Computed values

Q: What does GGA-PBEsol give for Ba<sub>2</sub>SnTiO<sub>6</sub> (space group Amm2)?
A: The conduction-band effective mass is 0.41 m_0.

Q: What does PBE+D3(BJ) give for In<sub>3</sub>GaSe<sub>3</sub>S (space group Pm)?
A: The conduction-band effective mass is 0.09 m_0.

Q: What does PBE+D3(BJ) give for AlGa<sub>3</sub>Te<sub>2</sub>Se<sub>2</sub> (space group P3m1)?
A: The conduction-band effective mass is 0.11 m_0.

Task: estimate the LAK result for cubic Sr3AsBr3 (space group Pm-3m, cubic).
Answer: conduction-band effective mass 0.42 m_0

Task: estimate the rVV10 result for MgSn4GeO6 (space group Pmm2).
Answer: conduction-band effective mass 0.47 m_0

Q: What does LDA give for Sc3In2N5 (space group I4/mmm)?
A: The conduction-band effective mass is 0.28 m_0.

Q: What does GGA-PBEsol give for Mg<sub>3</sub>ZnSi<sub>4</sub>O<sub>12</sub> (space group C2)?
A: The conduction-band effective mass is 0.44 m_0.

Q: What does LDA give for Ge<sub>2</sub>Bi<sub>2</sub>Se<sub>5</sub> (space group P-3m1)?
A: The conduction-band effective mass is 0.14 m_0.

Task: estimate the GGA-PBEsol result for K<sub>4</sub>NiPdAs<sub>4</sub> (space group C2/m) (remark: doubtful: the gap is so narrow that the bands may be inverted).
Answer: conduction-band effective mass 0.26 m_0

Q: What does GGA-PBEsol give for K2SeS2 (space group Cmc21)?
A: The conduction-band effective mass is 0.59 m_0.

Q: What does PW91 give for HfZrSiGeO<sub>8</sub> (space group I-4)?
A: The conduction-band effective mass is 1.63 m_0.

Task: estimate the LDA result for a 2D sheet of AgBiOCl<sub>2</sub> (space group Cmcm) (layer count 1).
Answer: conduction-band effective mass 0.38 m_0

Q: What does GGA-PBE give for CsRbMg2Cl6 (space group P-6m2)?
A: The conduction-band effective mass is 0.39 m_0.

Q: What does GGA-PBE give for ordered In<sub>0.8</sub>Al<sub>0.2</sub>P (space group I-4)?
A: The conduction-band effective mass is 0.07 m_0.

Q: What does GGA-PBEsol give for ordered Mo<sub>0.25</sub>W<sub>0.75</sub>O<sub>3</sub> (space group Im-3m) (remark: doubtful: the gap is so narrow that the bands may be inverted)?
A: The conduction-band effective mass is 0.21 m_0.

Q: What does vdW-DF-cx give for Al7P3Sb3As (space group P1) (remark: doubtful)?
A: The conduction-band effective mass is 0.33 m_0.